Relaxed structures from a DFT study of interstitial O near the interface of amorphous Al2O3 on amorphous SiO2

They can include metastable forms and reference structures, such as a clean host or a free molecule. Learned potentials proposed many of the starting structures, and made any amorphous part.

A periodic cell (Al52O149Si35, charge -2), relaxed in r2SCAN:
236
Lattice="11 0 0 0 11 0 0 0 24.3453" pbc="T T T"
Al 5.39 1.006 0.112
Al 1.774 8.913 0.098
Al 2.526 2.858 0.177
Si 9.127 5.492 0.308
Si 7.079 7.552 0.288
O 3.905 8.864 0.29
O 3.073 6.063 0.361
O 1.024 2.047 0.458
O 4.169 2.198 0.504
Al 6.217 4.968 0.507
O 0.008 9.378 0.487
Al 0.436 0.244 0.639
O 2.21 10.609 0.57
Al 10.539 2.913 0.843
O 7.853 4.541 1.146
Al 10.017 8.045 1.118
O 9.637 1.432 1.176
O 6.054 6.655 1.227
O 8.129 8.411 1.223
Al 3.654 10.187 1.515
O 5.138 0.182 1.713
O 9.665 6.25 1.684
O 1.846 8.066 1.699
O 2.7 3.646 1.807
Al 2.465 6.436 1.926
O 5.58 4.172 1.976
Al 4.295 3.033 2.13
O 10.922 3.642 2.422
Al 8.576 1.257 2.536
O 0.517 10.927 2.554
O 10.447 8.519 2.745
Al 7.484 9.095 2.849
O 7.543 10.849 2.784
Al 7.241 4.173 2.895
Al 5.472 6.821 2.946
Al 1.121 9.256 2.858
O 7.158 2.298 2.993
Al 10.37 5.271 2.984
O 1.291 5.599 2.982
O 5.884 8.486 3.076
O 3.024 9.968 3.14
Al 5.967 0.884 3.201
Al 1.564 3.726 3.166
O 3.731 6.526 3.229
O 4.489 2.068 3.611
O 8.803 4.458 3.717
Al 0.324 0.937 3.937
O 1.664 2.048 3.938
O 9.589 1.408 3.993
O 6.388 5.63 3.956
O 8.388 8.382 4.162
O 10.255 6.27 4.426
Al 10.201 7.997 4.397
O 2.785 4.102 4.463
O 0.978 8.631 4.549
Al 3.875 10.32 4.613
Al 3.028 5.797 4.736
O 5.564 10.888 4.66
Al 3.188 2.376 4.957
Al 9.401 2.377 5.449
Al 9.15 5.2 5.36
O 10.883 3.269 5.499
O 0.233 10.96 5.498
O 3.029 0.561 5.594
O 3.587 8.847 5.591
O 4.394 5.745 5.835
Al 6.226 5.948 5.759
Al 7.875 8.229 5.836
Al 1.907 8.375 5.946
O 8.369 3.662 6.088
O 8.028 6.401 6.071
O 1.996 6.635 6.115
Al 6.495 0.057 6.205
O 6.117 7.728 6.229
O 9.842 8.362 6.25
O 7.971 10.056 6.153
Al 9.7 10.438 6.46
Al 1.62 0.191 6.567
O 6.537 1.683 6.651
O 3.531 2.982 6.706
O 9.455 1.239 6.793
O 10.299 5.465 6.788
Al 4.728 8.554 6.875
Al 10.98 3.917 7.076
O 6.087 4.618 7.056
Al 7.097 3.188 7.166
Al 4.319 4.584 7.254
O 1.709 9.545 7.345
O 5.596 10.024 7.26
Al 9.796 6.928 7.605
O 1.279 1.459 7.735
O 1.547 4.256 7.723
Al 1.819 5.979 7.786
O 10.13 10.476 8.214
Al 10.507 1.307 8.342
Al 2.518 2.824 8.254
O 3.507 5.898 8.349
O 10.136 3.102 8.432
O 0.456 6.981 8.47
O 3.999 8.761 8.527
O 8.753 8.115 8.56
O 8.697 5.688 8.794
O 7.348 3.294 8.983
O 4.23 3.65 9.011
Al 2.421 9.388 8.998
Al 5.705 9.619 8.99
Al 8.928 9.714 9.236
O 7.316 10.398 9.339
Al 8.97 4.042 9.366
Al 7.728 6.994 9.43
O 5.048 0.128 9.719
O 6.213 7.932 9.655
Al 5.817 3.66 9.844
O 1.919 2.735 9.955
O 2.418 10.851 9.978
Al 3.693 5.336 10.122
O 10.825 1.025 10.201
O 1.74 5.458 10.239
Al 0.67 6.882 10.237
O 1.886 8.22 10.311
O 5.613 5.297 10.421
Al 6.659 0.652 10.517
Al 1.573 1.24 10.808
O 8.28 1.234 10.946
O 9.758 4.145 10.927
O 9.496 9.867 10.86
O 5.905 2.415 11.126
O 3.993 6.872 11.125
Al 4.01 10.82 11.097
Si 9.636 0.414 11.22
O 7.774 6.75 11.169
Al 5.845 6.974 11.235
O 10.328 7.25 11.22
Al 1.508 3.955 11.298
Si 2.918 7.982 11.621
O 3.314 4.142 11.711
O 3.669 9.327 11.899
O 5.806 10.904 11.945
O 3.107 1.01 12.037
O 0.932 2.347 12.21
Si 9.051 7.072 12.171
O 7.576 3.982 12.295
Si 9.162 4.284 12.423
Si 6.417 2.955 12.624
O 10.157 0.615 12.74
O 0.897 4.917 12.659
O 1.996 7.361 12.777
O 5.996 7.756 12.811
O 9.256 5.749 13.077
O 8.569 8.237 13.185
Si 10.775 1.998 13.331
Si 3.687 4.011 13.302
O 9.723 3.189 13.44
O 5.292 3.847 13.372
Si 6.07 0.227 13.508
O 6.832 1.675 13.532
Si 1.641 5.976 13.584
Si 3.217 1.089 13.672
Si 7.065 8.397 13.825
O 3.088 2.667 14.017
O 3.07 5.3 14.073
O 6.87 10.003 14.146
O 4.62 0.475 14.184
O 2.069 0.154 14.313
O 0.695 6.438 14.786
O 0.155 1.725 14.87
O 6.995 7.704 15.285
Si 1.089 0.59 15.535
Si 10.981 6.498 16.216
O 0.253 10.379 16.157
O 9.765 5.431 16.366
O 10.381 7.98 16.481
O 2.029 1.269 16.635
Si 6.826 7.784 16.888
O 1.106 6.171 17.31
O 5.384 7.166 17.285
Si 10.689 9.351 17.28
O 7.024 9.357 17.356
O 8.092 1.132 17.558
O 1.632 3.633 17.626
O 7.811 6.697 17.568
Si 8.807 5.435 17.686
O 8.101 3.95 17.786
O 3.078 8.019 17.848
Si 1.872 2.095 18.003
O 9.393 9.941 18.015
Si 7.909 10.552 18.089
Si 1.841 5.104 18.254
O 3.424 5.471 18.253
Si 4.178 6.921 18.31
Si 7.931 2.491 18.511
O 0.732 9.06 18.461
O 0.675 1.424 18.874
O 3.231 1.929 18.861
Si 2.252 8.885 18.923
O 2.966 10.322 18.911
O 9.724 5.826 18.954
O 6.441 2.265 19.137
O 7.224 10.779 19.553
O 1.121 5.129 19.71
Si 3.304 0.608 19.811
O 8.972 2.482 19.763
O 4.634 7.145 19.852
Si 6.29 0.988 20.156
O 4.791 0.461 20.327
Si 10.661 5.615 20.261
O 2.328 8.125 20.348
Si 0.615 1.105 20.492
O 10.488 10.987 20.752
O 2.14 0.722 20.939
Si 3.631 7.487 21.117
O 0.167 2.469 21.217
Si 9.65 3.013 21.16
O 9.793 4.599 21.158
O 10.884 6.859 21.214
O 6.673 1.491 21.609
O 3.385 6.183 22.006
O 4.304 8.668 21.974
O 9.956 8.95 22.246
Si 10.031 10.551 22.287
O 8.811 2.581 22.458
Si 10.915 7.702 22.59
O 8.495 10.978 22.64
Si 7.756 1.397 22.798
O 1.434 8.081 22.969
O 0.045 0.302 23.232
O 2.672 3.951 23.215
O 5.022 10.802 23.3
Si 3.564 5.285 23.371
Si 4.871 9.221 23.365
O 5.15 4.921 23.524
O 6.315 8.499 23.62
O 7.833 6.304 23.881
O 10.206 6.966 23.896
O 6.977 1.631 24.183
O 10.059 4.276 24.202

A periodic cell (Al52O149Si35), relaxed in r2SCAN:
236
Lattice="11 0 0 0 11 0 0 0 24.3453" pbc="T T T"
Al 2.133 8.856 0.026
Al 5.4 1.056 0.099
Al 2.47 2.874 0.106
O 0.945 2.017 0.297
O 2.985 6.184 0.308
Si 7.044 7.511 0.275
O 3.954 8.965 0.251
Si 8.855 5.307 0.419
O 4.106 2.198 0.451
O 10.489 9.825 0.479
Al 5.953 4.913 0.587
O 2.12 10.566 0.65
Al 10.495 2.92 0.827
Al 0.426 0.375 0.932
O 7.612 4.463 1.145
Al 9.891 7.952 1.09
O 9.688 1.405 1.241
O 5.985 6.629 1.195
O 8.064 8.39 1.218
O 9.496 6.188 1.646
O 1.808 8.129 1.611
Al 3.66 10.258 1.559
O 5.117 0.249 1.7
O 2.586 3.595 1.752
Al 2.373 6.465 1.906
Al 4.159 2.968 2.145
O 5.399 4.156 2.062
O 10.858 3.614 2.402
Al 8.549 1.273 2.578
O 10.501 8.539 2.603
O 0.541 10.945 2.683
O 1.172 5.6 2.849
Al 7.427 9.123 2.829
O 7.5 10.873 2.756
Al 10.294 5.26 2.946
Al 5.395 6.848 2.946
Al 1.198 9.274 2.886
O 7.109 2.312 3.005
Al 7.112 4.174 2.977
O 5.826 8.509 3.003
Al 5.933 0.905 3.231
Al 1.501 3.755 3.155
O 3.639 6.566 3.213
O 3.029 9.962 3.157
O 4.416 2.033 3.616
O 8.73 4.478 3.674
O 1.636 2.085 3.922
O 6.319 5.651 3.932
O 9.546 1.404 4.031
Al 0.293 0.987 4.061
O 8.393 8.422 4.097
Al 10.187 8.023 4.33
O 2.746 4.152 4.405
O 10.204 6.292 4.354
O 0.962 8.606 4.52
Al 3.852 10.343 4.663
O 5.545 10.882 4.66
Al 3.027 5.825 4.781
Al 3.137 2.409 4.977
Al 9.117 5.221 5.335
Al 9.351 2.361 5.508
O 10.861 3.22 5.501
O 0.224 10.953 5.543
O 2.979 0.583 5.598
O 3.551 8.856 5.599
O 4.39 5.763 5.841
Al 6.207 5.978 5.764
Al 7.877 8.246 5.8
O 7.994 6.42 6.008
Al 1.865 8.379 5.966
O 8.347 3.688 6.065
O 1.98 6.638 6.126
O 7.963 10.063 6.12
Al 6.496 0.067 6.213
O 6.097 7.768 6.168
O 9.83 8.368 6.203
Al 9.684 10.426 6.496
Al 1.608 0.189 6.625
O 6.551 1.715 6.571
O 3.506 3.018 6.679
O 10.283 5.48 6.731
O 9.423 1.226 6.833
Al 4.717 8.571 6.88
O 6.083 4.64 7.037
Al 10.967 3.932 7.064
Al 7.084 3.209 7.166
Al 4.322 4.593 7.276
O 5.586 10.043 7.259
O 1.694 9.539 7.362
Al 9.8 6.922 7.615
O 1.267 1.481 7.747
O 1.534 4.268 7.707
Al 1.826 5.982 7.831
O 10.14 10.47 8.232
Al 2.51 2.843 8.265
Al 10.498 1.318 8.375
O 10.118 3.121 8.417
O 3.522 5.902 8.354
O 0.446 6.981 8.468
O 8.755 8.127 8.542
O 3.995 8.769 8.523
O 8.696 5.702 8.764
O 7.335 3.309 8.971
O 4.237 3.634 8.982
Al 2.425 9.396 9.022
Al 5.71 9.628 8.998
Al 8.935 9.714 9.263
O 7.324 10.406 9.332
Al 8.96 4.057 9.369
Al 7.731 7.008 9.427
O 6.213 7.939 9.647
O 5.056 0.138 9.719
Al 5.808 3.659 9.855
O 1.913 2.755 9.955
O 2.423 10.873 9.971
Al 3.696 5.358 10.147
O 10.827 1.04 10.212
O 1.743 5.475 10.209
Al 0.666 6.896 10.247
O 1.886 8.227 10.317
O 5.602 5.302 10.417
Al 6.666 0.658 10.525
Al 1.579 1.258 10.819
O 8.287 1.25 10.94
O 9.757 4.171 10.92
O 9.499 9.882 10.882
O 5.905 2.416 11.129
O 3.996 6.891 11.136
Al 4.021 10.841 11.102
Si 9.639 0.431 11.239
O 7.771 6.757 11.163
Al 5.85 6.982 11.247
O 10.313 7.269 11.205
Al 1.504 3.975 11.296
Si 2.921 8.001 11.634
O 3.313 4.162 11.703
O 3.672 9.347 11.893
O 5.813 10.91 11.949
O 3.103 1.026 12.037
O 0.934 2.377 12.21
Si 9.047 7.09 12.17
O 7.577 3.991 12.282
Si 9.159 4.305 12.42
Si 6.423 2.96 12.628
O 0.897 4.959 12.641
O 10.163 0.644 12.754
O 1.996 7.387 12.789
O 6.005 7.751 12.831
O 9.252 5.769 13.076
O 8.572 8.26 13.178
Si 10.781 2.031 13.336
Si 3.691 4.023 13.299
O 9.727 3.218 13.442
O 5.294 3.856 13.366
Si 6.072 0.235 13.514
O 6.839 1.681 13.534
Si 1.65 5.994 13.586
Si 3.218 1.105 13.673
Si 7.075 8.406 13.837
O 3.087 2.683 14.016
O 3.076 5.314 14.067
O 4.62 0.489 14.183
O 6.861 10.008 14.162
O 2.07 0.169 14.319
O 0.718 6.438 14.807
O 0.178 1.772 14.876
O 7.051 7.718 15.307
Si 1.073 0.6 15.524
O 0.19 10.403 16.116
Si 0.026 6.5 16.241
O 9.818 5.434 16.43
O 10.422 7.978 16.523
O 2.001 1.21 16.681
Si 6.88 7.786 16.905
O 1.15 6.165 17.341
O 5.441 7.149 17.295
Si 10.71 9.375 17.27
O 7.064 9.362 17.394
O 8.159 1.133 17.587
O 1.643 3.598 17.638
O 7.867 6.717 17.618
Si 8.872 5.466 17.75
O 3.123 8.005 17.82
O 8.202 3.966 17.875
Si 1.879 2.063 18.025
O 9.439 9.936 18.082
Si 7.955 10.553 18.111
Si 1.883 5.073 18.252
O 3.465 5.45 18.257
Si 4.217 6.901 18.287
O 0.805 9.156 18.425
Si 8.015 2.491 18.535
O 3.241 1.923 18.89
Si 2.313 8.905 18.87
O 3.084 10.312 18.915
O 0.703 1.383 18.951
O 9.778 5.874 19.036
O 6.512 2.293 19.145
O 7.288 10.803 19.593
O 1.176 5.063 19.721
Si 3.375 0.599 19.818
O 9.05 2.413 19.814
O 4.656 7.144 19.845
Si 6.347 1.025 20.155
Si 10.742 5.572 20.299
O 2.341 8.155 20.309
O 4.854 0.499 20.361
Si 0.714 1.095 20.557
O 2.225 0.673 20.983
O 10.615 10.989 21.016
Si 3.639 7.524 21.064
Si 9.732 2.968 21.19
O 9.855 4.552 21.189
O 0.26 2.435 21.312
O 0.083 6.745 21.322
O 6.722 1.57 21.608
O 3.316 6.265 22
O 4.297 8.708 21.954
O 9.801 8.762 22.104
Si 9.839 10.333 22.261
O 8.954 2.449 22.509
Si 10.988 7.727 22.576
O 8.402 10.907 22.66
Si 7.762 1.4 22.806
O 1.407 8.431 22.898
O 2.533 4.028 23.201
Si 3.452 5.343 23.336
Si 4.947 9.267 23.295
O 5.116 10.84 23.271
O 5.017 4.91 23.525
O 6.324 8.459 23.574
O 10.838 10.637 23.588
O 7.905 6.333 23.874
O 10.467 7.151 23.985
O 7.002 1.665 24.197
O 9.886 4.239 24.224

A periodic cell (Al52O149Si35), relaxed in r2SCAN:
236
Lattice="11 0 0 0 11 0 0 0 24.3453" pbc="T T T"
Al 5.347 1.002 0.059
Al 2.49 2.827 0.067
O 0.896 2.022 0.239
O 3.899 8.864 0.241
O 3.038 6.05 0.327
Si 7.025 7.512 0.258
O 4.126 2.203 0.432
Si 8.792 5.271 0.357
Al 5.909 4.864 0.564
Al 10.527 3.05 0.715
O 2.398 10.726 0.728
Al 0.72 0.385 0.974
O 9.116 1.973 0.999
O 7.582 4.405 1.078
O 5.984 6.591 1.163
Al 9.821 7.796 1.213
O 8.057 8.377 1.227
O 9.91 0.788 1.507
O 1.771 8.173 1.519
O 9.437 6.094 1.634
Al 3.814 10.084 1.613
O 5.16 0.224 1.7
O 2.548 3.494 1.735
Al 2.341 6.495 1.831
Al 4.145 2.926 2.125
O 5.375 4.135 2.062
O 10.848 3.58 2.348
Al 8.509 1.294 2.624
O 10.493 8.529 2.607
O 0.68 10.84 2.688
O 1.14 5.589 2.765
Al 7.394 9.134 2.824
O 7.479 10.88 2.807
Al 10.267 5.202 2.94
Al 5.356 6.841 2.897
O 5.776 8.52 2.904
Al 1.257 9.174 2.916
Al 7.078 4.158 2.97
O 7.061 2.311 3.081
Al 1.483 3.737 3.124
Al 5.903 0.894 3.25
O 3.593 6.583 3.181
O 3.09 9.815 3.187
O 4.372 1.999 3.608
O 8.706 4.444 3.659
O 1.575 2.071 3.929
O 6.298 5.664 3.893
Al 0.286 0.907 4.022
O 9.563 1.41 4.032
O 8.359 8.402 4.08
O 10.184 6.267 4.322
Al 10.168 8 4.335
O 2.718 4.142 4.369
O 0.957 8.538 4.537
Al 3.843 10.298 4.691
O 5.524 10.858 4.677
Al 3.009 5.814 4.753
Al 3.1 2.387 4.954
Al 9.116 5.195 5.331
Al 9.363 2.379 5.492
O 10.82 3.321 5.46
O 0.204 10.906 5.523
O 2.944 0.553 5.576
O 3.538 8.825 5.644
Al 6.191 5.961 5.732
O 4.378 5.732 5.801
Al 7.858 8.225 5.79
O 7.972 6.398 5.968
Al 1.855 8.343 5.995
O 8.327 3.675 6.059
O 1.973 6.603 6.127
O 7.95 10.05 6.112
Al 6.481 0.049 6.221
O 6.079 7.749 6.155
O 9.807 8.348 6.19
Al 9.663 10.427 6.487
Al 1.581 0.165 6.614
O 6.533 1.69 6.601
O 3.481 2.998 6.649
O 10.271 5.501 6.726
O 9.441 1.234 6.806
Al 4.712 8.538 6.91
O 6.067 4.624 7.013
Al 10.955 3.954 7.054
Al 7.069 3.195 7.158
Al 4.308 4.57 7.243
O 5.582 10.015 7.266
O 1.668 9.527 7.371
Al 9.806 6.934 7.614
O 1.252 1.47 7.725
O 1.527 4.253 7.698
Al 1.827 5.963 7.84
Al 2.501 2.824 8.25
O 10.116 10.477 8.223
O 3.531 5.887 8.329
Al 10.491 1.322 8.367
O 10.109 3.124 8.397
O 0.452 6.987 8.453
O 8.756 8.129 8.536
O 3.977 8.77 8.542
O 8.692 5.697 8.74
O 7.327 3.307 8.961
O 4.223 3.606 8.952
Al 2.408 9.404 9.028
Al 5.696 9.626 9.006
Al 8.928 9.713 9.267
O 7.311 10.391 9.347
Al 8.95 4.056 9.355
Al 7.725 6.999 9.396
O 6.2 7.915 9.592
O 5.043 0.14 9.717
Al 5.791 3.643 9.834
O 1.903 2.745 9.943
O 2.412 10.883 9.972
Al 3.685 5.346 10.124
O 10.817 1.049 10.205
O 1.736 5.469 10.167
Al 0.66 6.894 10.232
O 1.865 8.232 10.311
O 5.578 5.285 10.387
Al 6.655 0.657 10.525
Al 1.567 1.259 10.827
O 8.277 1.245 10.939
O 9.756 4.162 10.902
O 9.508 9.886 10.877
O 5.894 2.411 11.116
O 7.751 6.729 11.126
O 3.973 6.884 11.098
Al 4.01 10.847 11.108
Si 9.635 0.436 11.237
Al 5.827 6.968 11.185
O 10.289 7.259 11.162
Al 1.492 3.972 11.274
Si 2.912 7.999 11.616
O 3.302 4.16 11.682
O 3.664 9.343 11.873
O 5.794 10.919 11.947
O 3.077 1.004 12.067
Si 9.027 7.078 12.129
O 0.93 2.385 12.208
O 7.576 3.982 12.256
Si 9.157 4.3 12.403
Si 6.42 2.96 12.613
O 0.885 4.974 12.6
O 5.969 7.797 12.722
O 10.166 0.65 12.75
O 1.985 7.392 12.77
O 9.241 5.769 13.049
O 8.546 8.264 13.11
Si 10.781 2.035 13.341
O 5.292 3.865 13.339
Si 3.687 4.033 13.279
O 9.725 3.223 13.434
Si 6.073 0.236 13.51
O 6.842 1.682 13.52
Si 1.633 5.999 13.562
Si 3.224 1.117 13.702
Si 7.042 8.396 13.752
O 3.092 2.7 14.014
O 3.062 5.323 14.039
O 6.852 9.989 14.133
O 4.633 0.506 14.193
O 2.107 0.211 14.426
O 0.685 6.435 14.771
O 0.178 1.786 14.881
O 6.973 7.59 15.152
Si 1.052 0.628 15.586
O 0.18 10.38 16.077
Si 0.012 6.49 16.216
O 9.833 5.388 16.407
O 10.404 7.963 16.51
Si 6.864 7.74 16.749
O 1.856 1.219 16.837
O 7.168 9.327 17.069
O 5.405 7.246 17.24
Si 10.718 9.362 17.249
O 1.171 6.198 17.287
O 8.131 1.127 17.538
O 7.795 6.632 17.471
O 1.776 3.651 17.732
Si 8.853 5.447 17.706
O 8.216 3.937 17.928
O 3.222 8.294 17.912
Si 7.938 10.498 17.918
O 9.442 9.947 18.032
Si 1.961 2.116 18.156
Si 1.895 5.168 18.273
O 3.444 5.637 18.274
Si 4.226 7.072 18.299
O 0.811 9.185 18.411
Si 8.096 2.433 18.568
O 3.413 1.891 18.843
O 9.75 6.019 18.941
Si 2.273 8.99 19.014
O 0.876 1.581 19.262
O 7.089 10.552 19.291
O 6.723 2.185 19.422
O 2.872 10.409 19.455
O 9.26 2.334 19.716
O 1.117 5.183 19.708
O 4.7 7.214 19.855
Si 3.468 0.782 20.029
Si 6.499 0.759 20.187
Si 10.659 5.68 20.237
O 2.283 7.994 20.295
O 4.952 0.572 20.516
Si 0.928 1.37 20.88
O 9.721 4.622 21.004
Si 9.628 3.049 21.136
Si 3.624 7.469 21.062
O 2.511 1.294 21.259
O 10.903 6.793 21.352
O 0.235 0.033 21.459
O 7.23 0.618 21.593
O 0.109 2.56 21.588
O 4.257 8.662 21.947
O 3.354 6.173 21.96
O 9.954 8.981 22.201
O 8.535 2.739 22.28
Si 0.008 7.786 22.597
Si 10.38 10.438 22.698
Si 7.926 1.345 22.834
O 1.532 8.269 22.858
O 9.174 0.369 23.191
O 2.517 3.978 23.166
Si 3.463 5.277 23.308
Si 4.873 9.216 23.298
O 4.966 10.791 23.272
O 5.028 4.832 23.476
O 6.304 8.489 23.591
O 7.91 6.362 23.846
O 6.895 1.623 24.026
O 9.913 4.338 24.093
O 10.475 7.314 24.051
O 0.264 10.19 24.08
Al 1.979 9.093 24.302

A periodic cell (Al52O149Si35), relaxed in r2SCAN:
236
Lattice="11 0 0 0 11 0 0 0 24.3453" pbc="T T T"
Al 2.128 8.811 0.037
Al 5.352 1.08 0.109
Al 2.398 2.845 0.104
O 10.414 9.957 0.222
O 0.879 1.957 0.307
O 2.96 6.194 0.308
Si 7.022 7.497 0.287
O 3.938 8.971 0.3
Si 8.832 5.302 0.44
O 4.019 2.167 0.461
Al 5.931 4.88 0.595
O 2.055 10.53 0.656
Al 10.448 2.898 0.843
Al 0.377 0.321 0.974
Al 9.868 7.97 1.124
O 7.591 4.459 1.167
O 5.963 6.607 1.2
O 8.039 8.393 1.226
O 9.624 1.397 1.26
O 1.772 8.106 1.626
Al 3.615 10.277 1.567
O 5.079 0.26 1.712
O 2.526 3.583 1.748
O 9.468 6.19 1.661
Al 2.338 6.44 1.911
Al 4.102 2.956 2.144
O 5.364 4.124 2.063
O 10.815 3.595 2.415
Al 8.505 1.265 2.609
O 10.48 8.528 2.632
O 0.479 10.901 2.698
Al 7.392 9.114 2.846
O 7.459 10.863 2.769
O 1.136 5.58 2.854
Al 5.363 6.83 2.947
Al 1.179 9.241 2.912
O 7.075 2.304 3.037
Al 7.081 4.161 2.99
Al 10.261 5.25 2.954
O 5.795 8.49 3.013
Al 5.891 0.905 3.243
Al 1.456 3.734 3.162
O 3.607 6.54 3.216
O 2.99 9.959 3.164
O 4.373 2.025 3.62
O 8.701 4.468 3.686
O 1.605 2.052 3.908
O 6.29 5.633 3.933
Al 0.259 0.964 4.073
O 9.514 1.382 4.05
O 8.364 8.404 4.104
Al 10.163 8.005 4.346
O 2.699 4.129 4.412
O 10.181 6.275 4.367
O 0.944 8.581 4.542
Al 3.823 10.325 4.671
O 5.512 10.873 4.667
Al 2.997 5.801 4.787
Al 3.102 2.388 4.978
Al 9.092 5.205 5.344
Al 9.332 2.338 5.527
O 10.852 3.18 5.511
O 2.947 0.564 5.601
O 3.531 8.837 5.604
O 0.197 10.931 5.552
O 4.368 5.73 5.834
Al 6.181 5.959 5.765
Al 7.852 8.227 5.807
O 7.968 6.401 6.014
Al 1.85 8.353 5.984
O 8.337 3.671 6.076
O 1.963 6.614 6.139
O 7.939 10.045 6.124
Al 6.475 0.053 6.214
O 6.072 7.747 6.172
O 9.804 8.349 6.21
Al 9.659 10.404 6.507
Al 1.582 0.167 6.632
O 6.537 1.7 6.57
O 3.486 2.993 6.676
O 10.266 5.457 6.734
O 9.399 1.203 6.85
Al 4.697 8.556 6.886
O 6.066 4.621 7.038
Al 10.954 3.911 7.066
Al 7.069 3.193 7.17
Al 4.304 4.567 7.273
O 5.566 10.028 7.258
O 1.677 9.52 7.371
Al 9.788 6.902 7.621
O 1.522 4.247 7.707
O 1.25 1.46 7.752
Al 1.814 5.959 7.848
O 10.13 10.447 8.239
Al 2.497 2.82 8.264
Al 10.483 1.298 8.384
O 10.108 3.1 8.419
O 3.515 5.884 8.351
O 0.432 6.966 8.468
O 8.743 8.107 8.546
O 3.981 8.756 8.528
O 8.686 5.682 8.766
O 7.327 3.295 8.971
O 4.226 3.611 8.974
Al 2.413 9.388 9.027
Al 5.699 9.614 8.997
Al 8.924 9.693 9.27
O 7.314 10.389 9.327
Al 8.955 4.038 9.374
Al 7.716 6.987 9.424
O 6.201 7.923 9.636
O 5.048 0.129 9.71
Al 5.796 3.649 9.846
O 1.9 2.742 9.954
O 2.416 10.866 9.971
Al 3.687 5.348 10.142
O 10.821 1.022 10.216
O 1.732 5.465 10.194
Al 0.655 6.886 10.246
O 1.872 8.219 10.315
O 5.591 5.293 10.404
Al 6.66 0.65 10.513
Al 1.573 1.247 10.822
O 8.282 1.241 10.923
O 9.779 4.161 10.914
O 9.483 9.868 10.888
O 5.899 2.406 11.117
O 3.983 6.882 11.129
Al 4.019 10.836 11.097
Si 9.628 0.419 11.238
O 7.758 6.74 11.159
Al 5.836 6.974 11.234
O 10.298 7.259 11.196
Al 1.494 3.962 11.288
Si 2.912 7.996 11.628
O 3.311 4.156 11.684
O 3.664 9.342 11.883
O 5.81 10.906 11.94
O 3.111 1.029 12.027
O 0.93 2.36 12.215
O 7.59 3.977 12.245
Si 9.035 7.078 12.163
Si 9.17 4.296 12.411
Si 6.432 2.957 12.607
O 0.902 4.95 12.632
O 10.145 0.635 12.754
O 1.984 7.385 12.78
O 5.988 7.767 12.802
O 9.25 5.759 13.07
O 8.56 8.251 13.165
Si 10.773 2.015 13.339
O 5.308 3.864 13.338
Si 3.705 4.029 13.276
O 9.727 3.211 13.44
Si 6.08 0.239 13.502
O 6.851 1.682 13.516
Si 1.659 5.985 13.574
Si 3.233 1.118 13.662
Si 7.06 8.408 13.813
O 3.101 2.696 14.002
O 3.097 5.324 14.039
O 6.867 10.01 14.146
O 4.633 0.503 14.175
O 2.087 0.19 14.313
O 0.736 6.407 14.805
O 0.16 1.749 14.879
O 7.01 7.705 15.271
Si 1.102 0.616 15.528
O 0.295 10.375 16.126
Si 0.04 6.501 16.233
O 9.867 5.4 16.443
O 10.399 7.974 16.447
O 2.018 1.281 16.66
Si 6.895 7.798 16.871
Si 10.743 9.338 17.234
O 1.177 6.256 17.346
O 5.462 7.207 17.329
O 7.119 9.374 17.328
O 7.875 6.7 17.541
O 8.183 1.145 17.566
O 1.829 3.713 17.6
Si 8.881 5.463 17.734
O 8.222 3.962 17.894
O 3.233 8.218 17.91
Si 2.038 2.174 17.981
O 9.493 9.959 18.018
Si 8.01 10.552 18.061
Si 1.908 5.176 18.277
O 3.465 5.619 18.355
Si 4.258 7.043 18.357
O 0.775 9.023 18.415
Si 8.061 2.48 18.549
O 3.454 1.935 18.736
O 0.882 1.635 19.009
O 9.753 5.937 19.017
Si 2.262 8.948 18.965
O 6.587 2.258 19.215
O 2.8 10.439 19.162
O 7.389 10.743 19.558
O 1.123 5.093 19.708
Si 3.47 0.729 19.823
O 9.116 2.388 19.806
O 4.719 7.244 19.915
Si 6.443 0.928 20.148
O 4.949 0.371 20.238
Si 10.688 5.611 20.291
O 2.319 8.085 20.335
Si 0.947 1.367 20.612
O 0.049 0.003 20.933
O 2.498 1.179 21.06
Si 3.637 7.524 21.105
Si 9.707 2.999 21.199
O 9.765 4.591 21.15
O 10.992 6.787 21.326
O 0.255 2.574 21.39
O 6.781 1.345 21.642
O 3.33 6.233 22.003
O 4.221 8.72 22.025
O 9.797 8.857 22.221
O 0.114 0.118 22.418
O 8.892 2.494 22.499
Si 10.959 7.754 22.594
Si 7.76 1.416 22.896
O 1.405 8.407 22.905
Si 9.863 10.221 23.039
O 8.451 10.962 23.076
O 2.472 4.028 23.225
Si 3.422 5.322 23.349
Si 4.925 9.27 23.337
O 5.103 10.838 23.307
O 4.977 4.864 23.547
O 6.295 8.443 23.588
O 7.891 6.328 23.886
O 10.465 7.182 24.024
O 6.897 1.813 24.199
O 9.865 4.234 24.245
